spinel Ga₂ZnO₄ in Fd-3m, +0.8% strain applied along the [001] axis; DFT-HSE06; computed VBM–CBM gap: 4.31 eV
Ir2ZnGa in Fm-3m; DFT-r2SCAN; formation energy: -0.41 eV/atom
VBaF₆ in R-3; DFT (LDA); net magnetic moment μ: 0.12 μ_B/atom
Cd₃Sn₃Se₅Te in P3m1; MACE-MPA-0 (machine-learned potential); bulk modulus: 47 GPa
Au₂SiSe₃ in Cmc2₁; MVS; directionally averaged hole effective mass (harmonic mean): 0.820 m_0
CuCo in Pmma, at p = 20 GPa; EAM (force field); polycrystalline shear modulus in the Voigt-Reuss-Hill approximation: 89.76 GPa; Young's modulus E in the Hill approximation: 239.7 GPa; Hill-averaged Poisson ratio: 0.335; polycrystalline P-wave velocity: 6.074 km s⁻¹; transverse elastic wave velocity in the polycrystal: 3.025 km s⁻¹; elastic-constant Debye temperature TD: 463.4 K
Al₂SnGeP₄ in Amm2, Amm2 configuration, 100% heteroatomic pairs; DFT-r2SCAN; V/N: 21.2 Å³ per atom
In₈Se₃ in R-3m; DFT (LDA); mean density of states in a window of roughly ±0.4 eV centred on EF: 0.403 states/eV per atom